First-principles data

Calculations on gaseous SeCl4 (name: selenium tetrachloride) with G0W0@ωB97X-D3(BJ)//ωB97X-D3(BJ) (remark: not checked against measurements) yield a binding energy of occupied level 9 (counted from the highest, with levels of like energy grouped) of 22.2 eV, a binding energy of occupied level 10 (counted from the highest, with levels of like energy grouped) of 24.8 eV, a binding energy of occupied level 11 (counted from the highest, with levels of like energy grouped) of 26.7 eV and a binding energy of occupied level 12 (counted from the highest, with levels of like energy grouped) of 29.0 eV.